Calculations on HfZrTi2O8 (P2) with DFT-PBE (remark: doubtful: it includes the strain energy of another functional's geometry) yield an excess enthalpy over a mechanical mixture of P2/c ZrTiO4 and P2/c HfTiO4 of -0.016 meV per atom.